With r2SCAN+rVV10 with HSE06 band edges, we obtain for a tetragonal MnF<sub>2</sub>(100)/trigonal SiO<sub>2</sub>(01-11) stack a valence band step from SiO<sub>2</sub> to MnF<sub>2</sub> of 2.28 eV and a conduction band step from SiO<sub>2</sub> to MnF<sub>2</sub> of -0.766 eV. Calculations on F-43m InSb(111)A on P-3m1 CaMg2N2(0001) with r2SCAN+rVV10 with HSE06 band edges yield a valence band step from CaMg<sub>2</sub>N<sub>2</sub> to InSb of 0.877 eV and a conduction band step from CaMg<sub>2</sub>N<sub>2</sub> to InSb of -2.21 eV. With r2SCAN+rVV10 with HSE06 band edges, we obtain for P213 RhSi(110) on Pnma LaLuO3(001), fit 2 (remark: this method failed a lab check: a barrier's change between two metals on one substrate) an n-type SBH of 2.92 eV and a p-type SBH of 3.63 eV. Calculations on a hexagonal GdInO<sub>3</sub>(10-10)/zircon-type HfSiO<sub>4</sub>(100) stack with r2SCAN+rVV10 with HSE06 band edges (remark: 4f levels left out) yield a valence band step from HfSiO<sub>4</sub> to GdInO<sub>3</sub> of 0.802 eV and a conduction band step from HfSiO<sub>4</sub> to GdInO<sub>3</sub> of -2.95 eV. Calculations on F-43m InP(100) on I41/amd Mg2NF(001) with r2SCAN+rVV10 with HSE06 band edges yield a valence band step from Mg<sub>2</sub>NF to InP of 0.982 eV and a conduction band step from Mg<sub>2</sub>NF to InP of -1.31 eV. Calculations on Ba on top of CdSe(10-10) with r2SCAN meta-GGA yield an interfacial energy of -4.34 J m-2. Calculations on a fcc Al(100)/pyrochlore Bi<sub>2</sub>Ir<sub>2</sub>O<sub>7</sub>(100) junction, lattice match 3 with r2SCAN+rVV10 yield an ideal work of separation of 4.38 J m-2, a minimum interfacial distance of 1.72 Å and an interfacial contact potential of -0.232 eV. Calculations on a perovskite GdGaO<sub>3</sub>(110)/hexagonal ZnO(10-10) junction with r2SCAN+rVV10 yield an ideal work of separation of 1.74 J m-2, a minimum interfacial distance of 1.95 Å and a dipole potential step across the interface of -1.16 eV. With r2SCAN+rVV10, we obtain for a hexagonal NdGa<sub>2</sub>(10-12)/hexagonal AcBr<sub>3</sub>(10-11) junction a minimum interfacial distance of 2.93 Å and a dipole potential step across the interface of -1.09 eV. Calculations on a cubic GaP(100)/orthorhombic NaAlF<sub>4</sub>(010) stack with r2SCAN+rVV10 with HSE06 band edges yield a valence band step from NaAlF<sub>4</sub> to GaP of 5.40 eV and a conduction band step from NaAlF<sub>4</sub> to GaP of -1.68 eV. With r2SCAN+rVV10, we obtain for a monoclinic Ta<sub>2</sub>Se<sub>3</sub>(10-1)/cubic FeNi<sub>3</sub>(110) junction an ideal work of separation of 1.74 J m-2, a minimum interfacial distance of 2.31 Å and an interfacial contact potential of 0.145 eV. Calculations on a cubic MgSe(100)/rhombohedral NaRhO<sub>2</sub>(10-14) stack with r2SCAN+rVV10 with HSE06 band edges yield a valence band step from NaRhO<sub>2</sub> to MgSe of -0.0996 eV and a conduction band step from NaRhO<sub>2</sub> to MgSe of -0.810 eV.